First-principles data

formula, space group, case, theory, remark, result
monoclinic HfO2, P21/c, "N on O's site next to N on O's site, on the O site with 3 Hf neighbours at a mean 2.08 Å and the O site with 3 Hf neighbours at a mean 2.08 Å, net spin 1 μB at charge +3 and 2 μB at charge +2, in a metastable form at charge +3", HSE06, it has rearranged away from the named sites; the spin is unsure; such values missed their lab check, emission width at 0 K (electron capture at charge +3) 0.58 eV
low-density a-InGaZnO4 (ρ = 5.24 g/cm³), -, "Zn atom (with a share of the trapped electrons; neighbours O at 1.94, 1.97 and 2.12 Å; nearest metal Ga at 2.47 Å; 1.73 Å from the defect) at an O vacancy holding one H (charge -1; as H on metal; the missing O was bonded to 1 In, 1 Ga and 1 Zn; nearest metals Ga at 1.5 Å, Zn at 1.7 Å, In at 2.3 Å, Zn at 3.0 Å and Zn at 3.3 Å)", r2SCAN ΔSCF, "not checked against measurements; a learned potential made the glass; it may ionize in a larger cell; metals trap two of the electrons, and in HSE06 such forms are almost never as stable as charge +1; without the cell's charged background, about 0.2 eV higher per unit of positive charge", core-level Zn 2p binding-energy shift (relative to its element's mean in the defect-free film) -0.54 eV
baddeleyite (ZrO2), -, "point defect Y_Zr, μ_tot(q = +1) = 2 μB, μ_tot(q = 0) = 1 μB, q = +1 in a metastable atomic configuration", DD-r2SCAN, the same atoms are lower as another defect; from an extrapolated curve; such values missed their lab check, "relaxation energy (charge +1, from the geometry of charge 0) 1.11 eV; Huang Rhys factor (charge +1, from the geometry of charge 0) 28"
MoO2Cl2 adsorbed on Si-terminated Mo3Si(110) precovered with 7.4 Cl per nm², -, slab area 1.35 × 10⁻¹⁴ cm² per cell, r2SCAN+rVV10//rev-vdW-DF2, "the same calculation in rev-vdW-DF2 missed its lab check on clean surfaces; the layer rearranges into a higher form than its reference, and a lower one may exist", adsorption energy (negative if bound) -1.28 eV
"O-deficient, N-doped tetragonal ZrO2 (P42/nmc) with 3.12% N on anion sites and 1.56% compensating vacancies on O sites", -, "epitaxially matched to polar-phase (001) at -2% in-plane biaxial strain, oriented to minimize its own energy, Zr32O61N2 cell", HSE06 on r2SCAN+rVV10 geometries, not checked against measurements, highest filled level relative to the polar Pca21 film's (aligned at the anions) 0.33 eV; lowest empty level relative to the polar Pca21 film's (aligned at the anions) 0.49 eV
LiF (100) surface, -, "ligand transfer F* + SiHCl(CH3)2 → H* + SiFCl(CH3)2, which hands H to a top Li atom (originally bonded to 5 F), periodic surface cell, 1.18 nm² in area", r2SCAN+rVV10, the saddle may be that of another motion, zero-point correction to the activation barrier (from the adsorbed state) -0.10 eV; zero-point correction to the transition-state energy (relative to the separated reactants) -0.09 eV
an adlayer of NH3 on Al-terminated D023-ZrAl3(110), -, 1.47 nm² cell, RPBE//rev-vdW-DF2, not checked against measurements, mean adsorption energy per adsorbate (negative if bound) (0.7 per nm²) -0.61 eV; mean adsorption energy per adsorbate (negative if bound) (2.7 per nm²) -0.45 eV; mean adsorption energy per adsorbate (negative if bound) (4.1 per nm²) -0.35 eV; mean adsorption energy per adsorbate (negative if bound) (5.4 per nm²) -0.20 eV; mean adsorption energy per adsorbate (negative if bound) (6.1 per nm²) -0.14 eV
polar orthorhombic (Pca21) HfO2 with Gd on 6.25% of the cation sites and F on 3.12% of the anion sites, -, "stress-free, one quasi-random Hf30Gd2O62F2 cell, lowest unconstrained path found for polarization reversal in 32 formula units", PBEsol, not checked against measurements, switching barrier 55.0 meV per formula unit
β-Ga2O3, -, "Zr_Ga-Va_Ga complex, lowest-energy configuration for each charge state", HSE06, the supercell may bias an open shell's anisotropy; not checked against measurements, slope of the formation energy with tensile biaxial strain in the (001) plane (charge 0) -27 meV/%; slope of the formation energy with tensile strain under uniaxial stress along [100] (charge 0) -27 meV/%
"Ba-Nb co-doped m-Hf0.5Zr0.5O2 (P21/c), 6.25 cat% Ba and 12.5 cat% Nb", -, "σ = 0, single SQS configuration, Hf13Zr13Nb4Ba2O64", PBEsol, not checked against measurements; the monoclinic phase is strongly distorted, shortest edge of the pseudocubic cell 5.163 Å; middle edge of the pseudocubic cell 5.208 Å; longest edge of the pseudocubic cell 5.310 Å
reaction Rh(hfac)(CO)2* → Rh(CO)2* + hfac* on Rh(211) precovered with 5.6 O per nm², -, "1.78 nm² cell, hfac: hexafluoroacetylacetonate", optB88-vdW//rev-vdW-DF2, the same calculation in rev-vdW-DF2 missed its lab check on clean surfaces' barriers; DFT didn't follow the whole path, activation barrier from the adsorbed reactant 0.84 eV; energy of the transition state relative to the gas-phase reactant -1.35 eV
"indium gallium oxide (amorphous, 2 In per 1 Ga)", -, "O atom (neighbours Ga at 2.03 Å (which has 6 O), Ga at 2.03 Å (5 O), In at 2.21 Å (6 O), In at 2.21 Å (6 O)), undefected host, quenched structure no. 2, broadening width 1 eV, energies corrected to reproduce the experimental peak in ZnO", r2SCAN with a full core hole, not checked against measurements; a learned potential made the glass, peak cross-section of the O K-edge absorption (1st of 3 peaks) 1.14 Mb; peak cross-section of the O K-edge absorption (2nd of 3 peaks) 0.95 Mb; peak cross-section of the O K-edge absorption (3rd of 3 peaks) 0.77 Mb
gas-phase protolysis Rh(EtCp)(chd) + N2H4 → Rh(NH2NH)(chd) + EtCpH, -, "EtCpH: 1-ethylcyclopentadiene, chd: 1,3-cyclohexadiene", ωB97X-D3(BJ), -, Rh-N distance (new bond in the first product) 1.99 Å; Rh-N Mayer bond order (new bond in the first product) 1.22; Hirshfeld charge on the Rh in the first product 0.24 e; H-C distance (new bond in the second product) 1.11 Å; H-C Mayer bond order (new bond in the second product) 0.92
amorphous In-Ga-Zn oxide (In:Ga:Zn = 3:1:1), -, "O atom (bonded to 3 In and 1 Zn at 1.88 to 2.19 Å), defect-free, quenched sample 8", r2SCAN with semicore states, "such values missed their lab check; a learned potential made the glass; the sign means little, as η is near 1", quadrupole coupling C_Q of ¹⁷O -1.44 MHz
gas-phase ion-pair formation e⁻ + MnCp(CO)(CNMe) → Mn(CO)(CNMe)⁺ + Cp⁻ + e⁻, -, CNMe: methyl isocyanide, r2SCAN-D4//ωB97X-D3(BJ), not checked against measurements; a ground state's spin is unsure, thermochemical threshold energy at 0 K 7.74 eV
gaseous Hf(SiCl3)(NMe2)3, -, name: tris(dimethylamido)(trichlorosilyl)hafnium, G0W0@ωB97X-D3(BJ)//ωB97X-D3(BJ), not checked against measurements, "binding energy of occupied level 13 (counted from the highest, with levels of like energy grouped) 15.4 eV; binding energy of occupied level 14 (counted from the highest, with levels of like energy grouped) 15.7 eV; binding energy of occupied level 15 (counted from the highest, with levels of like energy grouped) 15.7 eV; binding energy of occupied level 16 (counted from the highest, with levels of like energy grouped) 16.4 eV; binding energy of occupied level 17 (counted from the highest, with levels of like energy grouped) 16.6 eV; binding energy of occupied level 18 (counted from the highest, with levels of like energy grouped) 20.1 eV"